Compound & System & Method & Remark & Total electron-impact ionization cross section at 10 eV [Å²] & Total electron-impact ionization cross section at 12 eV [Å²] & Total electron-impact ionization cross section at 15 eV [Å²] & Total electron-impact ionization cross section at 20 eV [Å²] & Total electron-impact ionization cross section at 30 eV [Å²] & Total electron-impact ionization cross section at 50 eV [Å²] \\
\hline
gaseous GeMe3(OPh) & name: trimethyl(phenoxy)germane & binary-encounter-Bethe (BEB) theory on Hartree-Fock orbitals with an ωB97M-V threshold & not checked against measurements & 0.537 & 1.43 & 3.44 & 8.78 & 16.9 & 23.8 \\
gaseous ZnMe(SiH3) & name: methyl(silyl)zinc & binary-encounter-Bethe (BEB) theory on Hartree-Fock orbitals with an ωB97M-V threshold & not checked against measurements & 0.171 & 0.616 & 2.00 & 4.53 & 7.85 & 10.2 \\
gaseous OsBr & name: osmium monobromide & binary-encounter-Bethe (BEB) theory on Hartree-Fock orbitals with an ωB97M-V threshold & not checked against measurements; its ionization threshold is unsure; Hartree-Fock's electronic state may differ from DFT's & 0.221 & 1.01 & 2.73 & 5.26 & 8.09 & 9.92 \\
gaseous SnH(OMe)2 & name: hydridodimethoxotin & binary-encounter-Bethe (BEB) theory on Hartree-Fock orbitals with an ωB97M-V threshold & not checked against measurements & 0.197 & 0.484 & 1.59 & 4.07 & 8.07 & 11.5 \\